Calculated properties

DFT-PBEsol predicts that the band of the C-C stretch of CH bonded to two C and Ru (the higher in wavenumber of 2 such; 2 modes per cell) at the reacting site after the step RuCp2 → Ru(C5H5)* + C5H5* on bare Cu(111) (0.9 nm² cell) (remark: the product may have lower forms) has a mean length of the stretching bonds of 1.435 Å.
harmonic transition-state theory on optB88-vdW//rev-vdW-DF2 predicts that the elementary step N<sub>2</sub>H<sub>4</sub>* → NH<sub>2</sub>NH* + H* on Rh(211) precovered with 1.7 cyclopentadienyl groups per nm² (supercell area of 1.78 nm²) (remark: the same calculation in rev-vdW-DF2 missed its lab check on clean surfaces' barriers; the search may have missed a lower arrangement of the layer) has a log10 of the forward rate constant in s⁻¹ (200 °C) of 7.9, a log10 of the forward rate constant in s⁻¹ (300 °C) of 8.8, a log10 of the forward rate constant in s⁻¹ (400 °C) of 9.4 and a log10 of the backward rate constant in s⁻¹ (300 °C, per site at unit coverages) of 2.9.
optB88-vdW//rev-vdW-DF2 gives SiH<sub>3</sub>SiH<sub>2</sub> adsorbed on Ni-terminated δ-Ni<sub>2</sub>Si(100) (axes b < a < c) precovered with 2.9 CH<sub>2</sub>CHCH<sub>2</sub> per nm² (supercell area of 1.05 nm²) (remark: the same calculation in rev-vdW-DF2 missed its lab check on clean surfaces; the layer rearranges into a higher form than its reference, and a lower one may exist; an adsorbate has partly split) a formation energy (against SiH4(g) and H2(g)) of -1.39 eV.
r2SCAN on r2SCAN+rVV10 geometries predicts that reacted MoOCl4 (split into Cl2Mo (on Si and Ti), O (on Si and Ti) and 2 × Cl (on Ti)) on clean C54-TiSi<sub>2</sub>(001) (coverage = 0.64/nm2) (remark: the thin slab distorts; the surface is metastable, as it has a lower form; other products may be lower) has a work function with the adsorbate of 4.67 eV.
BEEF-vdW on rev-vdW-DF2 geometries gives an ordered monolayer of the thiol C6H6S (R-SH → RS* + ½ H2, R = phenyl) on bare Ni(111) surface (2-molecule cell, 3.85 molecules/nm²) (remark: not checked against measurements) a work function of the uncoated surface of 5.28 eV.
HSE06 ΔSCF on r2SCAN geometries predicts that Be on Ga's site in CuAu-I ordered InGaAs2 (space group P-4m2) (In and Ga in alternate (001) planes (the real alloy is mostly random), charge -1, atom: In with 4 As at 2.61 to 2.64 Å, 4.1 Å from the defect) (remark: such values missed their lab check, which had only other elements; one k-point can split like atoms by about 0.3 eV) has a core-level In 3d binding-energy shift (relative to the perfect crystal) of -0.25 eV.
rev-vdW-DF2 on r2SCAN+rVV10 geometries gives the reaction Ge-Se + HF → Ge-F + H-Se of one molecule with one Ge-Se bond in GeSe<sub>2</sub> with an amorphous structure (one bond chosen as representative, 2.41 Å long, coordination 4 Se at the attacked Ge and 2 Ge at the leaving Se, angle at that Se 103°) (remark: the same calculation in r2SCAN+rVV10 missed its lab check on reaction energies; a learned potential made the glass; includes a lasting rearrangement of the glass) a reaction energy (from the free gas and the empty glass, negative if favourable) of 0.39 eV.
RPBE//r2SCAN+rVV10 gives the etch step (*Si)3Si(OH) + H2O(g) + H2O(g) → (*Si)2Si(OH)2 + *SiH + H2O(g) (H2O breaking the Si-Si back bond, with a second H2O as the proton's relay) on Si(111), with one OH on each top Si atom (1.15 nm² cell) (remark: r2SCAN+rVV10 missed its lab check on barriers; a barrierless path may exist; a higher saddle may lie on the way; the saddle covers only a later part of the step) an activation barrier (from the adsorbed state) of 2.84 eV and a transition-state energy (relative to the separated reactants) of 2.06 eV.
LC-ωPBE-D3(BJ)/SMD//B3LYP-D4 predicts that aqueous hydrolysis of the silicon–nitrogen bond by H2O in silicon nitride modeled as the SiF<sub>3</sub>-N(SiH<sub>3</sub>)<sub>2</sub> cluster (1 M etchant, no further explicit water, associative path) (remark: this method missed its lab check; the change with temperature is unreliable; ωB97M-V's Si-N barriers are far below those from measured etch rates) has a log10 of the Eyring rate per bond in s⁻¹ (80 °C, in pure water) of -4.4 and a log10 of the Eyring rate per bond in s⁻¹ (160 °C, in pure water) of -2.1.
binary-encounter-Bethe (BEB) theory on G0W0 levels//ωB97X-D3(BJ) predicts that gaseous GeFI (name: fluoroiodogermylene) (remark: not checked against measurements) has a total electron-impact ionization cross section at 10 eV of 0.0163 Å², a total electron-impact ionization cross section at 12 eV of 1.03 Å², a total electron-impact ionization cross section at 15 eV of 2.60 Å², a total electron-impact ionization cross section at 20 eV of 4.95 Å², a total electron-impact ionization cross section at 30 eV of 7.86 Å² and a total electron-impact ionization cross section at 50 eV of 9.70 Å².
RPBE//rev-vdW-DF2 gives the reaction Si<sub>2</sub>H<sub>6</sub>* → SiH<sub>3</sub>SiH<sub>2</sub>* + H* on Si-terminated TaSi<sub>2</sub>(10-12) precovered with 7.9 CH<sub>3</sub> per nm² (supercell area of 1.53 nm²) (remark: the layer has a lower arrangement that the search missed; the layer rearranges into a higher form than its reference, and a lower one may exist; the barrier may be too low, as DFT didn't follow the whole path; it binds differently on the clean surface; the clean surface's value is doubtful) an energy of the transition state less that on the clean surface, both relative to the gas of 1.60 eV.
DFT-PBEsol gives the band of the antisymmetric C-H stretch of CH3 bonded to C (mixed with the antisymmetric C-H stretch of CH2 bonded to C and Zn; the 2nd highest in wavenumber of 3 such; one mode per cell) at the reacting site after the step ZnEt2 → ZnEt* + Et* on clean Mo(110) surface (1.1 nm² surface cell) (remark: the product may have lower forms) a mean length of the stretching bonds of 1.104 Å.
DD-PBE0 on HSE06 geometries gives the point defect In<sub>Sn</sub> in rutile SnO<sub>2</sub> (charge 0, spin 1/2, about Cs symmetry, nucleus: Sn with 6 O at 2.04 to 2.08 Å, 4.89 Å from the atom with the most spin, mean of 2 alike) (remark: the isotropic part lacks core polarization) an isotropic ¹¹⁹Sn hyperfine coupling a of 12.7 MHz and an axial ¹¹⁹Sn hyperfine coupling b (A∥ = a + 2b) of -0.66 MHz.
HISS predicts that interstitial oxygen near the interface between amorphous HfO<sub>2</sub> and the underlying amorphous InGaZnO<sub>4</sub> (distance 3.8 Å into a-HfO<sub>2</sub> from interface 1, bonding: 3 Hf (q = +2), 1 Ga + 2 Hf + 1 In (q = -2)) (remark: one site in one model; the defect moves or rebonds away from this site; its depth differs with its charge; the same calculation in HSE06 missed its lab check) has a transition level above valence band of amorphous InGaZnO4 (0/-2) of 2.56 eV.
transition-state theory with Eckart tunneling on PW6B95-D3(BJ)//ωB97X-D3(BJ) gives the gas-phase protolysis MoO2(CH3O)Cl + CH3OH → MoO2(CH3O)2 + HCl (remark: the same calculation in ωB97M-V missed its lab check on rates) a log10 of the rate constant in cm³ molecule⁻¹ s⁻¹ (100 °C, high-pressure limit) of -19.2, a log10 of the rate constant in cm³ molecule⁻¹ s⁻¹ (200 °C, high-pressure limit) of -18.3, a log10 of the rate constant in cm³ molecule⁻¹ s⁻¹ (300 °C, high-pressure limit) of -17.6 and a log10 of the rate constant in cm³ molecule⁻¹ s⁻¹ (400 °C, high-pressure limit) of -17.1.
RPBE predicts that SiO2 (space group P41212) (α-cristobalite structure, in shear on (010) along [100], other stresses relaxed) (remark: past the first instability in r2SCAN) has a true shear stress (at 56% shear strain) of 15.8 GPa and a true shear stress (at 56.9% shear strain) of 16.1 GPa.
r2SCAN-D4//ωB97X-D3(BJ) predicts that the gas-phase reaction of IrCl3 with CH3OH giving the oxidative-addition product IrH(CH3O)Cl3 (remark: the same calculation in ωB97M-V missed its lab check on activation energies; strong spin-orbit coupling is left out) has an activation enthalpy at 298 K (from separated reactants, triplet path) of 7.4 kJ/mol.
harmonic transition-state theory on r2SCAN+rVV10//rev-vdW-DF2 predicts that the reaction W(CH3C(CH2)(CH3)N)((CH3)3CN)(N(CH3)2)2* → W((CH3)3CN)(N(CH3)2)2* + CH3C(CH2)(CH3)N* on W(110) (remark: the same calculation in rev-vdW-DF2 missed its lab check on barriers; the barrier may be far too high, as the top wasn't joined to the reactant; no saddle, as the path falls straight to the products) has a log10 of the forward rate constant in s⁻¹ (200 °C) of 7.4, a log10 of the forward rate constant in s⁻¹ (300 °C) of 8.5, a log10 of the forward rate constant in s⁻¹ (400 °C) of 9.2 and a log10 of the backward rate constant in s⁻¹ (300 °C, per site at unit coverages) of -6.7.
DD-PBE0 on HSE06 geometries predicts that the Y<sub>Hf</sub>-Zr<sub>Hf</sub> complex in baddeleyite-type HfO<sub>2</sub> (charge +1, spin 1, about C1 symmetry, nucleus: Y with 7 O at 2.16 to 2.37 Å, part of the defect, 2.37 Å from the atom with the most spin) has a net spin on the atom (in its Voronoi cell) of -0.005 electrons.
PBE0-D3(BJ)//ωB97X-D3(BJ) gives the gas-phase protolysis of the titanium complex Ti(CH<sub>3</sub>CH(CH<sub>3</sub>)O)4 by HCOOH to give Ti(CH<sub>3</sub>CH(CH<sub>3</sub>)O)3(HCOO) + CH<sub>3</sub>CH(CH<sub>3</sub>)OH (remark: the same calculation in ωB97M-V missed its lab check on transition metals' reaction enthalpies) a reaction enthalpy at 298 K of -2.8 kJ/mol.
HSE06 (partly with r2SCAN force constants) + T-matrix and Boltzmann transport predicts that the point defect Sr<sub>Ga</sub> in ZnInGaO<sub>4</sub> (zinc indium gallium oxide) (space group R3m) (orientationally averaged, ordered configuration, 1×10²⁰ cm⁻³ defects in the -1 charge state, without scattering by free carriers) (remark: the same calculation in r2SCAN missed its lab check on dopants that give free carriers; the defect's scattering is probably a little low; the real, disordered material conducts heat much less well) has a lattice thermal conductivity at 200 K of 30.3 W/(m K), a lattice thermal conductivity at 400 K of 14.0 W/(m K) and a lattice thermal conductivity at 600 K of 9.25 W/(m K).
PBEsol on HSE06 geometries gives the C<sub>O</sub>-Hf<sub>Zr</sub> complex in monoclinic ZrO<sub>2</sub> (space group P2<sub>1</sub>/c) (charge +3, spin 1/2, on the O site with 3 Zr at a mean 2.09 Å, about C1 symmetry, nucleus: Hf with 6 O at 2.03 to 2.30 Å and 1 C at 2.46 Å, part of the defect, 2.46 Å from the atom with the most spin) (remark: the isotropic part lacks core polarization) an isotropic ¹⁷⁷Hf hyperfine coupling a of 63.0 MHz and an axial ¹⁷⁷Hf hyperfine coupling b (A∥ = a + 2b) of 6.61 MHz.
r2SCAN ΔSCF predicts that an In atom (neighbours O at 2.09, 2.14, 2.20, 2.28 and 2.51 Å; H at 1.86 Å; nearest metal In at 3.06 Å; 1.86 Å from the defect) at an O vacancy holding one H (charge +1; as H on metal; the missing O was bonded to 3 In and 1 Ga; nearest metals In at 2.0 Å, In at 2.4 Å, Ga at 2.5 Å, In at 2.6 Å and In at 2.8 Å) in amorphous indium gallium oxide with an atomic In:Ga ratio of 3:1 (remark: not checked against measurements; a learned potential made the glass; includes a lasting rearrangement of the glass; without the cell's charged background, about 0.2 eV higher per unit of positive charge) has a core-level In 3d binding-energy shift (relative to its element's mean in the defect-free film) of 0.01 eV.
r2SCAN on HSE06 geometries predicts that the C<sub>O</sub>-Zn<sub>Ga</sub> complex in monoclinic Ga<sub>2</sub>O<sub>3</sub> (charge 0, spin 1/2, on the Ga site with 4 O at a mean 1.84 Å and the O site with 3 Ga at a mean 1.87 Å, about C1 symmetry, nucleus: Ga with 3 O at 1.84 to 1.88 Å and 1 C at 1.99 Å, 1.99 Å from the atom with the most spin) has a quadrupole coupling eQVzz/h of ⁶⁹Ga of -32.2 MHz and a net spin on the atom (in its Voronoi cell) of 0.017 electrons.
HSE06 on r2SCAN geometries predicts that an O atom (bonded to 1 In and 2 Ga; 2.76 Å from the defect) at an O vacancy holding one H (charge +1; as H on metal; the missing O was bonded to 2 Ga and 1 Zn; nearest metals Ga at 1.8 Å, Zn at 1.9 Å, Ga at 2.8 Å, Ga at 3.2 Å and In at 3.5 Å) in amorphous In-Ga-Zn-O (In:Ga:Zn = 10:1:1) (remark: such values missed their lab check; a learned potential made the glass) has a quadrupole coupling C_Q of ¹⁷O of 6.63 MHz.
DFT-r2SCAN predicts that an O atom (neighbours Ga at 1.86 Å (which has 4 O), Ga at 1.97 Å (4 O), Ga at 2.07 Å (5 O); 1.7 Å from the defect) at an O vacancy holding one H (charge 0; as H on metal; the missing O was bonded to 4 Ga; nearest metals Ga at 1.7 Å, Ga at 2.0 Å, Ga at 2.1 Å, Ga at 2.1 Å and Ga at 3.3 Å) in amorphous indium gallium oxide with an atomic In:Ga ratio of 1:2 (remark: a learned potential made the glass; this form is never the stable one in HSE06) has a net s spin on the atom (in its PAW sphere) of 0.009 electrons and a net p spin on the atom (in its PAW sphere) of 0.083 electrons.
DFT-HSE06 predicts that Ga on Ti's site next to a vacancy of O in rutile TiO2 (space group P42/mnm) (charge 0, spin 1/2, about C1 symmetry, nucleus: Ti with 6 O at 1.86 to 2.03 Å, 2.83 Å from the atom with the most spin) (remark: hardly checked against measurements for such a metal; the defect's images may have set the spin's place; much of the isotropic part may be the PAW potential's error; the orbital term is left out, and may be large) has an isotropic ⁴⁷Ti hyperfine coupling a of 2.08 MHz.
DFT-r2SCAN predicts that B on Mg's site next to a vacancy of O in MgO (space group Fm-3m) (charge 0, Cs symmetry) has a mean distance from B to 2 O neighbours (for the defect's B) of 1.523 Å and a net spin moment of 1 μB.
r2SCAN+rVV10 on rescaled rev-vdW-DF2 geometries gives subsurface interstitial H under the stepped Ru(10-15) surface (1.0 H atoms/nm², most stable site 2.15 to 4.3 Å deep) an absorption energy (H taken from gaseous ½ H2, negative if exothermic) of 0.30 eV.
HSE06 on r2SCAN geometries gives an O atom (bonded to 2 In, 1 Ga and 1 Zn; 2.58 Å from the defect) at an O vacancy holding one H (charge -1; as H on metal; the missing O was bonded to 1 In, 2 Ga and 1 Zn; nearest metals Ga at 1.8 Å, In at 1.9 Å, Ga at 2.3 Å, Zn at 2.3 Å and Ga at 3.5 Å) in amorphous In-Ga-Zn oxide (In:Ga:Zn = 3:2:1) (remark: such values missed their lab check; a learned potential made the glass; metals trap two of the electrons, and in HSE06 such forms are almost never as stable as charge +1) a quadrupole coupling C_Q of ¹⁷O of -2.13 MHz.
ωB97M-V/C-PCM//B3LYP-D4 predicts that Si–N bond cleavage in the silicon nitride cluster model Si(OH)3-NHSi(OH)3 by HF with H3PO4 in aqueous solution (associative reaction path, 1 M etchant as a preformed complex, 3 added explicit waters) (remark: this method missed its lab check; rough, as its top isn't a saddle; ωB97M-V's Si-N barriers are far below those from measured etch rates) has a Gibbs energy barrier at 25 °C (largest rise from the reactants or any minimum reached first) of 38.6 kJ/mol and a log10 of the Eyring rate per bond in s⁻¹ (25 °C, 1 mol/L of preassociated etchant) of 6.0.
harmonic transition-state theory on r2SCAN+rVV10//rev-vdW-DF2 gives SiH<sub>3</sub>Cl* dissociating into SiH<sub>3</sub>* and Cl* on Ru/Si-terminated RuSi (CsCl type) (110) precovered with 6.2 CO per square nanometre (supercell area of 0.97 nm²) (remark: the same calculation in rev-vdW-DF2 missed its lab check on clean surfaces' barriers; the surface itself rearranges) a log10 of the backward rate constant in s⁻¹ (300 °C, per site at unit coverages) of 4.7.